NpRu2Si [No. 225] by r2SCAN => bulk modulus B 204 GPa
Ti2AlC MAX phase [No. 194] by r2SCAN => bulk modulus B 147 GPa [expt.: bulk modulus 139.6 GPa (polycrystal, 298 K, resonant ultrasound spectroscopy)]